Computed values

According to N12, Cd substituting for Cu in Cu (Fm-3m) (1 in 27) (remark: doubtful) has a substitution energy of 0.38 eV.

According to revTPSS, a B dopant on an Al site (BAl) in orthorhombic silver aluminum oxide (on 1 of 8 sublattice sites) (remark: doubtful: it includes the strain energy of another functional's geometry) has a substitution energy of 1.84 eV.

According to DFT-r2SCAN, a Bi dopant on a Te site (BiTe) (next to 2 Pb and 4 Sn) in PbSnSTe (P1) (on 1 of 8 sublattice sites) (remark: doubtful: it includes the strain energy of another functional's geometry) has a substitution energy of 1.43 eV.

According to DFT-r2SCAN, a Sr dopant on a K site (SrK) (site 1 of 2) in α-dipotassium ditelluride (on 1 of 18 sublattice sites) (remark: doubtful) has a substitution energy of -1.66 eV.

At the OFR2 level, an As dopant on a Se site (AsSe) (site 3 of 3) in Cd4Se3Te (Pm) (on 1 of 12 sublattice sites) (remark: doubtful: it includes the strain energy of another functional's geometry) shows a substitution energy of 1.98 eV.

At the SevenNet-l3i5 (machine-learned potential) level, a C dopant on a N site (CN) in Ti3AuN (Cmcm) (on 1 of 6 sublattice sites) shows a substitution energy of 1.98 eV.

According to DFT-HSE06, an I dopant on a Te site (ITe) (next to 1 Cd, 1 Hg and 2 Mg) in Mg2CdHgTe4 (Amm2) (on 1 of 16 sublattice sites) (remark: doubtful: it includes the strain energy of another functional's geometry) has a substitution energy of 0.86 eV.

At the r2SCAN+SOC level, a Ga dopant on a Mo site (GaMo) in β-molybdenum diboride (on 1 of 8 sublattice sites) shows a substitution energy of 3.32 eV.

According to DFT-HSE06, a Ba dopant on a Sr site (BaSr) in Sr2CaAl9 (R-3m) (on 1 of 8 sublattice sites) has a substitution energy of 0.17 eV.

At the DFT-r2SCAN level, a Tl dopant on an Al site (TlAl) (11-fold site) in δ-Pd2Al3 (on 1 of 27 sublattice sites) shows a substitution energy of 1.66 eV.

At the SevenNet-0 (machine-learned potential) level, a B dopant on a C site (BC) in antiperovskite Co3SnC (on 1 of 7 sublattice sites) shows a substitution energy of -0.89 eV.

According to DFT-HSE06, a Cu dopant on a Cr site (CuCr) in WCr4Ga (F-43m) (on 1 of 16 sublattice sites) has a substitution energy of 0.64 eV.

According to DFT (LDA), a Ru dopant on a Ti site (RuTi) in β-aluminium titanate (on 1 of 6 sublattice sites) (remark: doubtful: it includes the strain energy of another functional's geometry) has a substitution energy of 7.80 eV.

According to OFR2, As substituting for N (next to 2 Si and 2 Sn) in Sn3GeSi2N8 (R3m) (1 in 16) (remark: doubtful: it includes the strain energy of another functional's geometry) has a substitution energy of 3.21 eV.

At the DFT-r2SCAN level, a Cd dopant on a Bi site (CdBi) in a sheet of Bi2Sb2S3Te3 (on 1 of 4 sublattice sites) (remark: doubtful) shows a substitution energy of -0.12 eV.

According to r2SCAN+rVV10, Fe substituting for Hg in montroydite (HgO) (Pnma) (1 in 16) (remark: doubtful) has a substitution energy of -1.30 eV.

At the SevenNet-l3i5 (machine-learned potential) level, a Co dopant on a Ni site (CoNi) in Zr2Ni2Ag (P4/mbm) (on 1 of 12 sublattice sites) shows a substitution energy of 0.32 eV.

At the DFT-r2SCAN level, an Al dopant on a Nb site (AlNb) in L12 NbRu3 (on 1 of 8 sublattice sites) shows a substitution energy of 0.55 eV.

According to DFT-HSE06, a Fe dopant on an Ir site (FeIr) (site 1 of 3) in Ir5Al (Cmmm) (on 1 of 30 sublattice sites) has a substitution energy of 0.00 eV.

According to DFT-PBEsol, a F dopant on an O site (FO) in Ca4OCl6 (P6_3mc) (on 1 of 4 sublattice sites) has a substitution energy of 1.86 eV.

At the r2SCAN+D3(BJ)-ATM level, a substitutional Zr impurity (ZrPd) in palladium (Fm-3m) (on 1 of 27 sublattice sites) shows a substitution energy of -4.26 eV.

According to DFT-r2SCAN, a Cd dopant on an Ag site (CdAg) in MgAg2SnS4 (P-42m) (on 1 of 8 sublattice sites) has a substitution energy of -0.27 eV.

At the DFT-PBEsol level, Cu substituting for Ti in Ti2GaC MAX phase (P63/mmc) (1 in 16) shows a substitution energy of 3.63 eV.

At the DFT-HSE06 level, a Zn dopant on a Ga site (ZnGa) (next to 1 In, 2 S and 1 Se) in a sheet of In3Ga3SSe5 (on 1 of 9 sublattice sites) (remark: doubtful: it includes the strain energy of another functional's geometry) shows a substitution energy of 0.75 eV.